Calculated properties

Formula, Space group, Method, Remark, Formation energy [eV atom⁻¹]
rhombohedral Mg4Rh2IrAu, "R-3m, no. 166", hybrid DFT (HSE06), doubtful: it includes the strain energy of another functional's geometry, -0.60
orthorhombic TaNiTe5, "Cmcm, no. 63", BEEF-vdW, -, -0.25